crystal	symmetry	system	method	off-diagonal share of the phonon thermal conductivity at 300 K in an HSE06 BTE calculation with the mass of one atomic species changed [%]	four-phonon scattering fraction for heat-carrying phonons at 300 K (BTE, HSE06, one element's mass changed) [%]	Λ$_{50}$% of κ$_{L}$ accumulation (300 K, BTE, HSE06, one element's mass changed) [nm]	lattice thermal conductivity along the a axis at 300 K from the Boltzmann transport equation using HSE06, with the mass of one element altered [W/(m·K)]	lattice thermal conductivity along the b axis at 300 K from the Boltzmann transport equation in HSE06 with the atomic mass of one element changed [W/(m·K)]	c-axis κ$_{L}$ at 300 K (HSE06, phonon BTE, one element's mass modified) [W/(m·K)]
InAl3N4	P-43m	temperature: 300, mass of: In, mass: 200.0	Boltzmann equation in the hybrid HSE06, with In's mass set to 200	1.00	3.0	409.7	95.14	95.14	95.14
CuBe2AlTe4	I-4	temperature: 300, mass of: Te, mass: 79.0	Boltzmann equation in the hybrid HSE06, with Te's mass set to 79	0.49	9.5	237.8	15.38	15.38	14.34
tetragonal RbZnIn$_{2}$P$_{3}$	P4$_{2}$/mmc	temperature: 300, mass of: Rb, mass: 39.1	Boltzmann equation in the hybrid HSE06, with Rb's mass set to 39.1	22.76	26.2	2.6	0.93	0.93	1.09
Ba2AlTaO6	Fm-3m	temperature: 300, mass of: Ba, mass: 87.6	Boltzmann equation in the hybrid HSE06, with Ba's mass set to 87.6	5.52	4.3	31.7	7.47	7.47	7.47